PBE+D3(BJ) gives AuGaSSe in P3m1, #156 (remark: doubtful) a mean nearest-neighbour distance of 2.389 Å and a Ga-site bond distance averaged over the first neighbor shell of 2.291 Å. DFT-PBEsol gives Be12Co in I4/mmm, #139 (-1.5% biaxial strain in the (001) plane, other dimensions held) a mean nearest-neighbour distance of 2.098 Å, a shortest Be–neighbor distance in the first coordination shell of 2.035 Å and a longest Be bond length in the first coordination shell of 2.556 Å. DFT-PBEsol gives Ga6N5P in Cm (+4.5% biaxial strain in the (001) plane, other dimensions held) a mean nearest-neighbour distance of 2.028 Å, a shortest N–neighbor distance in the first coordination shell of 1.987 Å and a longest N bond length in the first coordination shell of 2.100 Å. DFT-PBEsol gives Co3NiGeSi3 in R3 (+2.25% shear strain between [11-20] and [1-100]) a mean nearest-neighbour distance of 2.313 Å, a shortest Co–neighbor distance in the first coordination shell of 2.285 Å and a longest Co bond length in the first coordination shell of 2.793 Å. DFT-PBE gives CaSn2Pb in P4/mmm (on the lattice of LaSn2Pb) a mean nearest-neighbour distance of 3.444 Å and a mean distance d_avg of the 12 nearest atoms from the Ca site of 3.445 Å. DFT-PBE gives MoTaAs3 in C2/m, #12 (+1% uniaxial strain along [100], other dimensions held) a mean nearest-neighbour distance of 2.566 Å, a shortest Mo–neighbor distance in the first coordination shell of 2.542 Å and a longest Mo bond length in the first coordination shell of 2.623 Å. DFT-PBEsol predicts that a sheet of HfSe2 (-1% biaxial strain in its plane) has a mean nearest-neighbour distance of 2.666 Å, an out-of-plane distance between the outermost atoms of 3.366 Å, a shortest Se–neighbor distance in the first coordination shell of 2.666 Å and a longest Se bond length in the first coordination shell of 2.666 Å. DFT-PBE gives a freestanding sheet of molybdenum diselenide (-0.5% uniaxial strain along a shortest lattice vector) a mean nearest-neighbour distance of 2.538 Å, an out-of-plane distance between the outermost atoms of 3.344 Å, a shortest Se–neighbor distance in the first coordination shell of 2.538 Å, a longest Se bond length in the first coordination shell of 2.542 Å and an in-plane transverse strain of 0.113 %. DFT-PBEsol predicts that a freestanding sheet of molybdenum disulphide (-2.4% biaxial strain in its plane) has a mean nearest-neighbour distance of 2.376 Å, an out-of-plane distance between the outermost atoms of 3.172 Å, a shortest S–neighbor distance in the first coordination shell of 2.376 Å and a longest S bond length in the first coordination shell of 2.376 Å. DFT-PBEsol predicts that Sc2InN3 in C2/m, #12 (+1.5% uniaxial strain along [001], other dimensions held) has a mean nearest-neighbour distance of 2.244 Å, a shortest In–neighbor distance in the first coordination shell of 2.297 Å and a longest In bond length in the first coordination shell of 2.347 Å. DFT-PBEsol gives MoAg in Cmmm, #65 (+3% uniaxial strain along [100], other dimensions held) a mean nearest-neighbour distance of 2.665 Å, a shortest Ag–neighbor distance in the first coordination shell of 2.665 Å and a longest Ag bond length in the first coordination shell of 3.453 Å. DFT-PBE gives Sr3Zr2S4Te3 in I4mm, #107 (on the lattice of Ba3Zr2S4Te3) a mean nearest-neighbour distance of 2.741 Å and a Sr-site bond distance averaged over the first neighbor shell of 3.533 Å. DFT-PBE gives B2 cesium chloride (+1.5% biaxial strain in the (110) plane, other dimensions held) a mean nearest-neighbour distance of 3.661 Å, a shortest Cl–neighbor distance in the first coordination shell of 3.661 Å and a longest Cl bond length in the first coordination shell of 3.697 Å. DFT-PBEsol gives Fe2Mn in I4/mmm, #139 (-4.5% uniaxial strain along [110], other dimensions held) (remark: doubtful) a mean nearest-neighbour distance of 2.374 Å, a shortest Fe–neighbor distance in the first coordination shell of 2.374 Å and a longest Fe bond length in the first coordination shell of 2.492 Å. DFT-PBEsol gives a sheet of SnCuO2 (-0.8% uniaxial strain along a shortest lattice vector) a mean nearest-neighbour distance of 1.997 Å, an out-of-plane distance between the outermost atoms of 1.533 Å, a shortest O–neighbor distance in the first coordination shell of 1.914 Å, a longest O bond length in the first coordination shell of 1.932 Å and an in-plane transverse strain of 0.387 %. DFT-PBEsol predicts that titania in P3221, #154 (on the lattice of SnO2) has a mean nearest-neighbour distance of 1.803 Å and a mean distance d_avg of the 4 nearest atoms from the Ti site of 1.810 Å.